First-principles data

compound, symmetry, theory, remark, bulk ballistic conductance per unit area along [001] at 300 K [×10¹⁵ S/m²]
TaN, #225, PBEsol on rescaled r²SCAN geometries, not checked against measurements, 1.50